According to transition-state theory with Eckart tunneling on r²SCAN-D4//ωB97X-D3(BJ), the protolysis reaction WBr5(g) + HN(CH3)2(g) → W(N(CH3)2)Br4(g) + HBr(g) (remark: the same calculation in ωB97M-V missed its lab check on rates; strong spin-orbit coupling is left out) has a log10 of the rate constant in cm³ molecule⁻¹ s⁻¹ (100 °C, high-pressure limit) of -17.8, a log10 of the rate constant in cm³ molecule⁻¹ s⁻¹ (200 °C, high-pressure limit) of -17.2, a log10 of the rate constant in cm³ molecule⁻¹ s⁻¹ (300 °C, high-pressure limit) of -16.8 and a log10 of the rate constant in cm³ molecule⁻¹ s⁻¹ (400 °C, high-pressure limit) of -16.5.

At the transition-state theory with Eckart tunneling on PBE0-D3(BJ)//ωB97X-D3(BJ) level, the gas-phase ligand exchange RhF6 + Ga(CH3)3 → Rh(CH3)F5 + Ga(CH3)2F (remark: not checked against measurements; in ωB97M-V at 300 °C it's limited by collisions, so only an upper bound; one step's saddle wasn't found in DFT; overstated, as the saddle lies below the reactants; the pair may be trapped as a complex) shows a log10 of the rate constant in cm³ molecule⁻¹ s⁻¹ (100 °C, high-pressure limit) of -9.6, a log10 of the rate constant in cm³ molecule⁻¹ s⁻¹ (200 °C, high-pressure limit) of -9.5, a log10 of the rate constant in cm³ molecule⁻¹ s⁻¹ (300 °C, high-pressure limit) of -9.5 and a log10 of the rate constant in cm³ molecule⁻¹ s⁻¹ (400 °C, high-pressure limit) of -9.5.

According to transition-state theory with Eckart tunneling on ωB97M-V//ωB97X-D3(BJ), the formation of IrOCl(CO)3 and N2 from IrCl(CO)3 and N2O by gas-phase O-atom transfer (remark: this method missed its lab check on rates; part of the path wasn't followed, so the barrier may be higher; a far lower saddle may exist) has a log10 of the rate constant in cm³ molecule⁻¹ s⁻¹ (100 °C, high-pressure limit) of -39.9, a log10 of the rate constant in cm³ molecule⁻¹ s⁻¹ (200 °C, high-pressure limit) of -34.1, a log10 of the rate constant in cm³ molecule⁻¹ s⁻¹ (300 °C, high-pressure limit) of -30.4 and a log10 of the rate constant in cm³ molecule⁻¹ s⁻¹ (400 °C, high-pressure limit) of -27.7.

According to transition-state theory with Eckart tunneling on PW6B95-D3(BJ)//ωB97X-D3(BJ), the oxidative addition Ir(acac)(cod)(g) + CH3OH(g) → IrH(CH3O)(acac)(cod)(g) (acac: acetylacetonate, cod: 1,5-cyclooctadiene) (remark: the same calculation in ωB97M-V missed its lab check on rates; may be far slower at low pressure) has a log10 of the rate constant in cm³ molecule⁻¹ s⁻¹ (100 °C, high-pressure limit) of -34.2, a log10 of the rate constant in cm³ molecule⁻¹ s⁻¹ (200 °C, high-pressure limit) of -30.2, a log10 of the rate constant in cm³ molecule⁻¹ s⁻¹ (300 °C, high-pressure limit) of -27.5 and a log10 of the rate constant in cm³ molecule⁻¹ s⁻¹ (400 °C, high-pressure limit) of -25.6.

According to transition-state theory with Eckart tunneling on PW6B95-D3(BJ)//ωB97X-D3(BJ), MoCl2F4 + HCl → MoCl3F3 + HF (gas-phase protonolysis) (remark: the same calculation in ωB97M-V missed its lab check on rates) has a log10 of the rate constant in cm³ molecule⁻¹ s⁻¹ (100 °C, high-pressure limit) of -25.3, a log10 of the rate constant in cm³ molecule⁻¹ s⁻¹ (200 °C, high-pressure limit) of -22.9, a log10 of the rate constant in cm³ molecule⁻¹ s⁻¹ (300 °C, high-pressure limit) of -21.2 and a log10 of the rate constant in cm³ molecule⁻¹ s⁻¹ (400 °C, high-pressure limit) of -20.0.

According to transition-state theory with Eckart tunneling on CCSD(T)//ωB97X-D3(BJ), the gas-phase protolysis MoI4 + HCl → MoClI3 + HI (remark: the same calculation in ωB97M-V missed its lab check on rates; part of the path wasn't followed, so the barrier may be higher; its basis overbinds saddles with such heavy atoms, so the barrier is probably too low) has a log10 of the rate constant in cm³ molecule⁻¹ s⁻¹ (100 °C, high-pressure limit) of -19.9, a log10 of the rate constant in cm³ molecule⁻¹ s⁻¹ (200 °C, high-pressure limit) of -18.4, a log10 of the rate constant in cm³ molecule⁻¹ s⁻¹ (300 °C, high-pressure limit) of -17.3 and a log10 of the rate constant in cm³ molecule⁻¹ s⁻¹ (400 °C, high-pressure limit) of -16.6.

According to transition-state theory with Eckart tunneling on PW6B95-D3(BJ)//ωB97X-D3(BJ), the gas-phase ligand exchange B(CH3)3 + SiCl(CH3)3 → BCl(CH3)2 + Si(CH3)4 (remark: not checked against measurements) has a log10 of the rate constant in cm³ molecule⁻¹ s⁻¹ (100 °C, high-pressure limit) of -41.1, a log10 of the rate constant in cm³ molecule⁻¹ s⁻¹ (200 °C, high-pressure limit) of -35.7, a log10 of the rate constant in cm³ molecule⁻¹ s⁻¹ (300 °C, high-pressure limit) of -32.1 and a log10 of the rate constant in cm³ molecule⁻¹ s⁻¹ (400 °C, high-pressure limit) of -29.6.

According to transition-state theory with Eckart tunneling on PW6B95-D3(BJ)//ωB97X-D3(BJ), Ti(OH)Br3 + H2O → Ti(OH)2Br2 + HBr (gas-phase protonolysis) (remark: the same calculation in ωB97M-V missed its lab check on rates) has a log10 of the rate constant in cm³ molecule⁻¹ s⁻¹ (100 °C, high-pressure limit) of -19.4, a log10 of the rate constant in cm³ molecule⁻¹ s⁻¹ (200 °C, high-pressure limit) of -18.2, a log10 of the rate constant in cm³ molecule⁻¹ s⁻¹ (300 °C, high-pressure limit) of -17.4 and a log10 of the rate constant in cm³ molecule⁻¹ s⁻¹ (400 °C, high-pressure limit) of -16.7.

According to transition-state theory with Eckart tunneling on PW6B95-D3(BJ)//ωB97X-D3(BJ), the gas-phase protolysis SiH(N(CH3)2)3 + CH3OH → Si(N(CH3)2)3(OCH3) + H2 (remark: the same calculation in ωB97M-V missed its lab check on rates) has a log10 of the rate constant in cm³ molecule⁻¹ s⁻¹ (100 °C, high-pressure limit) of -32.6, a log10 of the rate constant in cm³ molecule⁻¹ s⁻¹ (200 °C, high-pressure limit) of -28.9, a log10 of the rate constant in cm³ molecule⁻¹ s⁻¹ (300 °C, high-pressure limit) of -26.5 and a log10 of the rate constant in cm³ molecule⁻¹ s⁻¹ (400 °C, high-pressure limit) of -24.7.

According to transition-state theory with Eckart tunneling on ωB97M-V//ωB97X-D3(BJ), the gas-phase oxidative addition IrCl3 + SiH2Cl2 → Ir(SiH2Cl)Cl4 (remark: this method missed its lab check on rates; overstated, as the saddle lies below the reactants; may be far slower at low pressure; strong spin-orbit coupling is left out) has a log10 of the rate constant in cm³ molecule⁻¹ s⁻¹ (100 °C, high-pressure limit) of -15.5, a log10 of the rate constant in cm³ molecule⁻¹ s⁻¹ (200 °C, high-pressure limit) of -15.4, a log10 of the rate constant in cm³ molecule⁻¹ s⁻¹ (300 °C, high-pressure limit) of -15.4 and a log10 of the rate constant in cm³ molecule⁻¹ s⁻¹ (400 °C, high-pressure limit) of -15.3.

At the transition-state theory with Eckart tunneling on PW6B95-D3(BJ)//ωB97X-D3(BJ) level, the gas-phase ligand-exchange reaction RhH(CO)4 + In(CH3)3 → Rh(CH3)(CO)4 + InH(CH3)2 (remark: not checked against measurements; a far lower saddle may exist) shows a log10 of the rate constant in cm³ molecule⁻¹ s⁻¹ (100 °C, high-pressure limit) of -38.3, a log10 of the rate constant in cm³ molecule⁻¹ s⁻¹ (200 °C, high-pressure limit) of -33.5, a log10 of the rate constant in cm³ molecule⁻¹ s⁻¹ (300 °C, high-pressure limit) of -30.3 and a log10 of the rate constant in cm³ molecule⁻¹ s⁻¹ (400 °C, high-pressure limit) of -28.1.

At the transition-state theory with Eckart tunneling on PBE0-D3(BJ)//ωB97X-D3(BJ) level, the gas-phase ligand exchange Hf(N(CH3)2)3Cp + Si2H6 → HfH(N(CH3)2)2Cp + CH3N(CH3)SiH2SiH3 (remark: not checked against measurements) shows a log10 of the rate constant in cm³ molecule⁻¹ s⁻¹ (100 °C, high-pressure limit) of -20.5, a log10 of the rate constant in cm³ molecule⁻¹ s⁻¹ (200 °C, high-pressure limit) of -19.5, a log10 of the rate constant in cm³ molecule⁻¹ s⁻¹ (300 °C, high-pressure limit) of -18.9 and a log10 of the rate constant in cm³ molecule⁻¹ s⁻¹ (400 °C, high-pressure limit) of -18.4.

At the transition-state theory with Eckart tunneling on ωB97M-V//ωB97X-D3(BJ) level, the protolysis of Ti(CH3CH(CH3)O)4 by N2H4 in the gas phase, giving Ti(CH3CH(CH3)O)3(NH2NH) and CH3CH(CH3)OH (remark: this method missed its lab check on rates) shows a log10 of the rate constant in cm³ molecule⁻¹ s⁻¹ (100 °C, high-pressure limit) of -20.7, a log10 of the rate constant in cm³ molecule⁻¹ s⁻¹ (200 °C, high-pressure limit) of -19.6, a log10 of the rate constant in cm³ molecule⁻¹ s⁻¹ (300 °C, high-pressure limit) of -18.8 and a log10 of the rate constant in cm³ molecule⁻¹ s⁻¹ (400 °C, high-pressure limit) of -18.2.

At the transition-state theory with Eckart tunneling on PW6B95-D3(BJ)//ωB97X-D3(BJ) level, the gas-phase reaction Mo(N(CH3)2)4 + cyclo[OSiH2OSiH2] → Mo(OSiH2OSiH2N(CH3)2)(N(CH3)2)3 (second reactant: a molecular model of a siloxane ring of two Si; surface modeled: silica) (remark: not checked against measurements; part of the path wasn't followed, so the barrier may be higher; overstated, as the saddle lies below the reactants) shows a log10 of the rate constant in cm³ molecule⁻¹ s⁻¹ (100 °C, high-pressure limit) of -9.6, a log10 of the rate constant in cm³ molecule⁻¹ s⁻¹ (200 °C, high-pressure limit) of -9.6, a log10 of the rate constant in cm³ molecule⁻¹ s⁻¹ (300 °C, high-pressure limit) of -10.0 and a log10 of the rate constant in cm³ molecule⁻¹ s⁻¹ (400 °C, high-pressure limit) of -10.7.

According to transition-state theory with Eckart tunneling on PBE0-D3(BJ)//ωB97X-D3(BJ), the bimolecular oxidative-addition reaction between Pt(CH2CHCH2)2(g) and CH4(g) producing PtH(CH2CHCH2)2(CH3)(g) (remark: the same calculation in ωB97M-V missed its lab check on rates; may be far slower at low pressure) has a log10 of the rate constant in cm³ molecule⁻¹ s⁻¹ (100 °C, high-pressure limit) of -37.4, a log10 of the rate constant in cm³ molecule⁻¹ s⁻¹ (200 °C, high-pressure limit) of -32.1, a log10 of the rate constant in cm³ molecule⁻¹ s⁻¹ (300 °C, high-pressure limit) of -28.6 and a log10 of the rate constant in cm³ molecule⁻¹ s⁻¹ (400 °C, high-pressure limit) of -26.2.

At the transition-state theory with Eckart tunneling on r²SCAN-D4//ωB97X-D3(BJ) level, Si(OCH3)3(OH) + H2O → Si(OCH3)2(OH)2 + CH3OH (gas-phase protonolysis) (remark: the same calculation in ωB97M-V missed its lab check on rates) shows a log10 of the rate constant in cm³ molecule⁻¹ s⁻¹ (100 °C, high-pressure limit) of -25.4, a log10 of the rate constant in cm³ molecule⁻¹ s⁻¹ (200 °C, high-pressure limit) of -23.2, a log10 of the rate constant in cm³ molecule⁻¹ s⁻¹ (300 °C, high-pressure limit) of -21.6 and a log10 of the rate constant in cm³ molecule⁻¹ s⁻¹ (400 °C, high-pressure limit) of -20.6.

According to transition-state theory with Eckart tunneling on CCSD(T)//ωB97X-D3(BJ), the gas-phase protolysis Ta(CH3)2(NH2)Cl2 + NH3 → Ta(CH3)(NH2)2Cl2 + CH4 (remark: the same calculation in ωB97M-V missed its lab check on rates; its basis overbinds saddles with such heavy atoms, so the barrier is probably too low) has a log10 of the rate constant in cm³ molecule⁻¹ s⁻¹ (100 °C, high-pressure limit) of -21.4, a log10 of the rate constant in cm³ molecule⁻¹ s⁻¹ (200 °C, high-pressure limit) of -19.9, a log10 of the rate constant in cm³ molecule⁻¹ s⁻¹ (300 °C, high-pressure limit) of -18.9 and a log10 of the rate constant in cm³ molecule⁻¹ s⁻¹ (400 °C, high-pressure limit) of -18.1.

At the transition-state theory with Eckart tunneling on PW6B95-D3(BJ)//ωB97X-D3(BJ) level, SiH3N(CH3)2(g) + CH3SH(g) → SiH2(N(CH3)2)(SCH3)(g) + H2(g) (remark: the same calculation in ωB97M-V missed its lab check on rates) shows a log10 of the rate constant in cm³ molecule⁻¹ s⁻¹ (100 °C, high-pressure limit) of -35.8, a log10 of the rate constant in cm³ molecule⁻¹ s⁻¹ (200 °C, high-pressure limit) of -31.4, a log10 of the rate constant in cm³ molecule⁻¹ s⁻¹ (300 °C, high-pressure limit) of -28.5 and a log10 of the rate constant in cm³ molecule⁻¹ s⁻¹ (400 °C, high-pressure limit) of -26.4.

According to transition-state theory with Eckart tunneling on r²SCAN-D4//ωB97X-D3(BJ), the gas-phase protolysis Pt(CH3)2(NH2)Cp + NH3 → Pt(CH3)(NH2)2Cp + CH4 (remark: the same calculation in ωB97M-V missed its lab check on rates) has a log10 of the rate constant in cm³ molecule⁻¹ s⁻¹ (100 °C, high-pressure limit) of -34.2, a log10 of the rate constant in cm³ molecule⁻¹ s⁻¹ (200 °C, high-pressure limit) of -30.0, a log10 of the rate constant in cm³ molecule⁻¹ s⁻¹ (300 °C, high-pressure limit) of -27.2 and a log10 of the rate constant in cm³ molecule⁻¹ s⁻¹ (400 °C, high-pressure limit) of -25.2.

At the transition-state theory with Eckart tunneling on PW6B95-D3(BJ)//ωB97X-D3(BJ) level, TiCl3I + HI → TiCl2I2 + HCl (gas-phase protonolysis) (remark: the same calculation in ωB97M-V missed its lab check on rates) shows a log10 of the rate constant in cm³ molecule⁻¹ s⁻¹ (100 °C, high-pressure limit) of -21.7, a log10 of the rate constant in cm³ molecule⁻¹ s⁻¹ (200 °C, high-pressure limit) of -19.9, a log10 of the rate constant in cm³ molecule⁻¹ s⁻¹ (300 °C, high-pressure limit) of -18.6 and a log10 of the rate constant in cm³ molecule⁻¹ s⁻¹ (400 °C, high-pressure limit) of -17.8.

According to transition-state theory with Eckart tunneling on ωB97M-V//ωB97X-D3(BJ), Rh(C2H4)2Cp + CH3CH2OH → Rh(CH3CH2O)(C2H4)2 + CpH (gas phase) (remark: this method missed its lab check on rates) has a log10 of the rate constant in cm³ molecule⁻¹ s⁻¹ (100 °C, high-pressure limit) of -34.3, a log10 of the rate constant in cm³ molecule⁻¹ s⁻¹ (200 °C, high-pressure limit) of -30.4, a log10 of the rate constant in cm³ molecule⁻¹ s⁻¹ (300 °C, high-pressure limit) of -27.8 and a log10 of the rate constant in cm³ molecule⁻¹ s⁻¹ (400 °C, high-pressure limit) of -25.9.

According to transition-state theory with Eckart tunneling on PW6B95-D3(BJ)//ωB97X-D3(BJ), the gas-phase ligand-exchange reaction TiH(CH3)Cl2 + SiH4 → TiH2(CH3)Cl + SiH3Cl (remark: not checked against measurements) has a log10 of the rate constant in cm³ molecule⁻¹ s⁻¹ (100 °C, high-pressure limit) of -27.8, a log10 of the rate constant in cm³ molecule⁻¹ s⁻¹ (200 °C, high-pressure limit) of -24.7, a log10 of the rate constant in cm³ molecule⁻¹ s⁻¹ (300 °C, high-pressure limit) of -22.7 and a log10 of the rate constant in cm³ molecule⁻¹ s⁻¹ (400 °C, high-pressure limit) of -21.3.

At the transition-state theory with Eckart tunneling on CCSD(T)//ωB97X-D3(BJ) level, Al(C2H5)2(NH2) + NH3 → Al(C2H5)(NH2)2 + C2H6 (gas-phase protonolysis) (remark: the same calculation in ωB97M-V missed its lab check on rates) shows a log10 of the rate constant in cm³ molecule⁻¹ s⁻¹ (100 °C, high-pressure limit) of -17.9, a log10 of the rate constant in cm³ molecule⁻¹ s⁻¹ (200 °C, high-pressure limit) of -16.9, a log10 of the rate constant in cm³ molecule⁻¹ s⁻¹ (300 °C, high-pressure limit) of -16.2 and a log10 of the rate constant in cm³ molecule⁻¹ s⁻¹ (400 °C, high-pressure limit) of -15.6.

At the transition-state theory with Eckart tunneling on CCSD(T)//ωB97X-D3(BJ) level, the gas-phase ligand exchange ZrF4 + SiH(CH3)3 → ZrHF3 + SiF(CH3)3 (remark: not checked against measurements; its basis overbinds saddles with such heavy atoms, so the barrier is probably too low) shows a log10 of the rate constant in cm³ molecule⁻¹ s⁻¹ (100 °C, high-pressure limit) of -25.7, a log10 of the rate constant in cm³ molecule⁻¹ s⁻¹ (200 °C, high-pressure limit) of -23.3, a log10 of the rate constant in cm³ molecule⁻¹ s⁻¹ (300 °C, high-pressure limit) of -21.8 and a log10 of the rate constant in cm³ molecule⁻¹ s⁻¹ (400 °C, high-pressure limit) of -20.6.